Simulation summary

compound, system, method, remark, result
"loss of one H atom from adsorbed SiHF3 to the Mo(111) surface, leaving SiF3* and H*", -, r2SCAN+rVV10//rev-vdW-DF2, the same calculation in rev-vdW-DF2 missed its lab check; it probably has a faster way to split; no saddle was found on the path, energy barrier of the proposed pathway from the adsorbed reactant 0.12 eV; E_max of the proposed path vs. gas-phase reactant -0.38 eV
reaction AlH(N(CH3)2)* → Al(N(CH3)2)* + H* on Al-terminated γ-TiAl(110), -, rev-vdW-DF2, "this method missed its lab check; no saddle, as the path falls straight to the products", energy barrier of the proposed pathway from the adsorbed reactant 0.25 eV
reaction SiN(C(CH3)(NCH3))(CH3)* → Me-amd* + Si* on Co/Si-terminated CoSi(100), "Me-amd: N,N'-dimethylacetamidinate", r2SCAN+rVV10//rev-vdW-DF2, "the same calculation in rev-vdW-DF2 missed its lab check; no saddle, as the path falls straight to the products; the slab's lower magnetic state isn't used", energy barrier of the proposed pathway from the adsorbed reactant 0.08 eV
splitting of adsorbed TaNBr3 into adsorbed TaNBr2 and one bromine adatom on the nitrogen-terminated (10-11) plane of epsilon-phase TaN, -, optB88-vdW//rev-vdW-DF2, the same calculation in rev-vdW-DF2 missed its lab check; no saddle was found on the path, energy barrier of the proposed pathway from the adsorbed reactant 0.00 eV
reaction RuO4* → RuO3* + O* on Al-terminated RuAl(100) precovered with 2.8 CH3CH(CH2)CH3 per nm², simulation cell of 1.07 nm² in the surface plane, optB88-vdW//rev-vdW-DF2, "the same calculation in rev-vdW-DF2 missed its lab check on clean surfaces' barriers; the surface itself rearranges; the layer rearranges into a higher form than its reference, and a lower one may exist; the barrier may be too high, as the path starts above the reactants' lowest state; no saddle, and the path may rise further", energy barrier of the proposed pathway from the adsorbed reactant 0.86 eV
c-[CCCCHCHCH]* → CCHCHCHCC* on Ru(10-15), -, r2SCAN+rVV10//rev-vdW-DF2, "the same calculation in rev-vdW-DF2 missed its lab check; no saddle, as the path falls straight to the products", energy barrier of the proposed pathway from the adsorbed reactant 0.52 eV
splitting of Ti(NH3)I4* into TiI4* + NH3* on the mixed nitrogen/titanium-terminated TiN(100) surface, -, r2SCAN+rVV10//rev-vdW-DF2, "the same calculation in rev-vdW-DF2 missed its lab check; no saddle, and the path may rise further; the top lies below the separated reactants or products", energy barrier of the proposed pathway from the adsorbed reactant 0.79 eV
the reaction Mo(OH)Cl4* → MoCl4* + OH* on Si-terminated tetragonal MoSi2(112), -, r2SCAN+rVV10//rev-vdW-DF2, the same calculation in rev-vdW-DF2 missed its lab check; no saddle was found on the path; further bonds break past the saddle, energy barrier of the proposed pathway from the adsorbed reactant 0.00 eV